With r²SCAN, we obtain for a Zn atom (bonded to 3 O and 1 H; to 4 O without the defect; 2.12 Å from the defect) at an O vacancy holding one H (charge +1; as H on metal; the missing O was bonded to 1 Ga and 2 Zn; nearest metals Ga at 1.7 Å, Zn at 1.9 Å, Zn at 2.1 Å, Ga at 3.2 Å and Zn at 3.2 Å) in amorphous Ga-Zn oxide (Ga:Zn = 1:5) (remark: such values missed their lab check; a learned potential made the glass) a QCC C_Q for Zn-67 of 43.2 MHz and an electric-field-gradient (EFG) asymmetry η of 0.24.
With r²SCAN, we obtain for a Zn atom (bonded to 4 O at 1.98 to 2.08 Å) in amorphous In-Zn oxide (In:Zn = 1:3) (defect-free, quenched sample 6) (remark: such values missed their lab check; a learned potential made the glass) a QCC C_Q for Zn-67 of 21.0 MHz and an electric-field-gradient (EFG) asymmetry η of 0.63.
Calculations on a Zn atom (bonded to 4 O at 1.93 to 2.02 Å) (the higher in coupling of 2 such) in amorphous mixed oxide of indium, gallium and zinc in the atomic proportions 1:3:6 (defect-free, quenched sample 7) with r²SCAN (remark: such values missed their lab check; a learned potential made the glass) yield a QCC C_Q for Zn-67 of 16.6 MHz and an electric-field-gradient (EFG) asymmetry η of 0.67.
With r²SCAN, we obtain for a Zn atom (bonded to 4 O at 1.90 to 2.00 Å) in amorphous gallium zinc oxide with an atomic Ga:Zn ratio of 2:1 (defect-free, quenched sample 5) (remark: such values missed their lab check; a learned potential made the glass) a QCC C_Q for Zn-67 of -12.6 MHz and an electric-field-gradient (EFG) asymmetry η of 0.54.
With HSE06 on r2SCAN geometries, we obtain for a Zn atom (bonded to 4 O; 2.28 Å from the defect) at interstitial H (charge -1; as H on metal; nearest metals Zn at 1.6 Å, In at 1.8 Å, Zn at 2.3 Å, Zn at 3.3 Å and In at 3.4 Å) in amorphous indium zinc oxide with an atomic In:Zn ratio of 1:2 (remark: such values missed their lab check; a learned potential made the glass; usually not the lowest form at this charge) a QCC C_Q for Zn-67 of -17.5 MHz.
With r²SCAN, we obtain for a Zn atom (bonded to 4 O; 3.59 Å from the defect) at an O vacancy (charge +2; the missing O was bonded to 1 In and 2 Zn; nearest metals Zn at 2.0 Å, Zn at 2.1 Å, In at 2.2 Å, Zn at 3.4 Å and Zn at 3.6 Å) in amorphous indium zinc oxide with an atomic In:Zn ratio of 1:1 (remark: such values missed their lab check; a learned potential made the glass) a QCC C_Q for Zn-67 of -18.7 MHz and an electric-field-gradient (EFG) asymmetry η of 0.82.
Calculations on a Zn atom (bonded to 4 O at 1.85 to 2.08 Å) in amorphous mixed oxide of indium, gallium and zinc in the atomic proportions 2:1:3 (defect-free, quenched sample 5) with HSE06 on r2SCAN geometries (remark: such values missed their lab check; a learned potential made the glass) yield a QCC C_Q for Zn-67 of -31.0 MHz.
With LAK on r2SCAN geometries, we obtain for a Zn atom (bonded to 4 O; 3.77 Å from the defect) at an O vacancy (charge +2; the missing O was bonded to 2 In and 2 Zn; nearest metals In at 2.4 Å, In at 2.5 Å, Zn at 2.6 Å, Zn at 2.6 Å and Zn at 3.4 Å) in amorphous indium zinc oxide with an atomic In:Zn ratio of 1:5 (remark: such values missed their lab check; a learned potential made the glass) a QCC C_Q for Zn-67 of 15.9 MHz.
With LAK on r2SCAN geometries, we obtain for a Zn atom (bonded to 5 O; to 4 O without the defect; 3.91 Å from the defect) at interstitial H (charge -1; as H on metal; nearest metals Ga at 1.5 Å, Ga at 2.6 Å, Zn at 2.9 Å, Zn at 3.0 Å and Ga at 3.1 Å) in amorphous gallium zinc oxide with an atomic Ga:Zn ratio of 1:2 (remark: such values missed their lab check; a learned potential made the glass; usually not the lowest form at this charge; includes a lasting rearrangement of the glass) a QCC C_Q for Zn-67 of 12.0 MHz.
With HSE06 on r2SCAN geometries, we obtain for a Zn atom (bonded to 5 O at 1.95 to 2.22 Å) in amorphous gallium zinc oxide with an atomic Ga:Zn ratio of 1:1 (defect-free, quenched sample 3) (remark: such values missed their lab check; a learned potential made the glass) a QCC C_Q for Zn-67 of -15.0 MHz.
Calculations on a Zn atom (bonded to 4 O at 1.94 to 2.00 Å) in amorphous In-Zn oxide (In:Zn = 2:1) (defect-free, quenched sample 7) with HSE06 on r2SCAN geometries (remark: such values missed their lab check; a learned potential made the glass; the sign means little, as η is near 1) yield a QCC C_Q for Zn-67 of 16.5 MHz.
Calculations on a Zn atom (neighbours O at 1.88, 2.03, 2.03 and 2.15 Å; nearest metal Ga at 2.82 Å; 2.36 Å from the defect) at an O vacancy (charge +2; the missing O was bonded to 1 Ga and 2 Zn; nearest metals Ga at 2.2 Å, Zn at 2.4 Å, Zn at 2.6 Å, Ga at 3.2 Å and Ga at 3.5 Å) in amorphous In-Ga-Zn oxide (In:Ga:Zn = 1:4:1) with HSE06 on r2SCAN geometries (remark: such values missed their lab check; a learned potential made the glass; includes a lasting rearrangement of the glass) yield a QCC C_Q for Zn-67 of 50.6 MHz and an electric-field-gradient (EFG) asymmetry η of 0.42.
Calculations on a Zn atom (neighbours O at 1.83, 1.90 and 1.92 Å; nearest metal Zn at 2.84 Å; 2.75 Å from the defect) at an O vacancy (charge +2; the missing O was bonded to 2 In and 2 Zn; nearest metals Zn at 1.8 Å, In at 2.3 Å, In at 2.3 Å, Zn at 2.8 Å and Ga at 3.3 Å) in amorphous mixed oxide of indium, gallium and zinc in the atomic proportions 1:1:2 with LAK on r2SCAN geometries (remark: such values missed their lab check; a learned potential made the glass) yield a QCC C_Q for Zn-67 of 57.1 MHz and an electric-field-gradient (EFG) asymmetry η of 0.42.
With r²SCAN, we obtain for a Zn atom (bonded to 6 O at 2.00 to 2.39 Å) in amorphous mixed oxide of indium, gallium and zinc in the atomic proportions 3:1:1 (defect-free, quenched sample 8) (remark: such values missed their lab check; a learned potential made the glass) a QCC C_Q for Zn-67 of -17.2 MHz and an electric-field-gradient (EFG) asymmetry η of 0.57.